First-principles data

1. decomposition of surface-bound PF2O to surface-bound PF2 and oxygen adatom on Rh(211): harmonic transition-state theory on optB88-vdW//rev-vdW-DF2 (remark: the same calculation in rev-vdW-DF2 missed its lab check on barriers) log10 of the forward rate constant in s⁻¹ (200 °C) 2.9, log10 of the forward rate constant in s⁻¹ (300 °C) 4.6, log10 of the forward rate constant in s⁻¹ (400 °C) 5.8, log10 of the backward rate constant in s⁻¹ (300 °C, per site at unit coverages) 7.1
2. reaction Ni(CH2CHCH2)(Cp)* → Ni(cyclo[CCHCHCHCH])(CH2CHCH2)* + H* on Ni(111): harmonic transition-state theory on r2SCAN+rVV10//rev-vdW-DF2 (remark: the same calculation in rev-vdW-DF2 missed its lab check on barriers) log10 of the forward rate constant in s⁻¹ (200 °C) 8.6, log10 of the forward rate constant in s⁻¹ (300 °C) 9.4, log10 of the forward rate constant in s⁻¹ (400 °C) 9.9, log10 of the backward rate constant in s⁻¹ (300 °C, per site at unit coverages) -6.6, log10 of the reaction probability per collision from the gas (300 °C) 0.0
3. elementary step cyclo[C(C(C)(CH3))CHCHC(C)CHCH]* -> cyclo[C(C(C)(CH3))CHCC(C)CHCH]* + H* on the Ru(10-11) surface: harmonic transition-state theory on rev-vdW-DF2 (remark: this method missed its lab check on barriers) log10 of the forward rate constant in s⁻¹ (200 °C) 6.6, log10 of the forward rate constant in s⁻¹ (300 °C) 7.7, log10 of the forward rate constant in s⁻¹ (400 °C) 8.6, log10 of the backward rate constant in s⁻¹ (300 °C, per site at unit coverages) 7.6
4. the reaction SiH2OH* → SiH2* + OH* on Si-terminated Mo3Si(110): harmonic transition-state theory on RPBE//rev-vdW-DF2 log10 of the forward rate constant in s⁻¹ (200 °C) 9.1, log10 of the forward rate constant in s⁻¹ (300 °C) 9.7, log10 of the forward rate constant in s⁻¹ (400 °C) 10.1, log10 of the backward rate constant in s⁻¹ (300 °C, per site at unit coverages) 10.4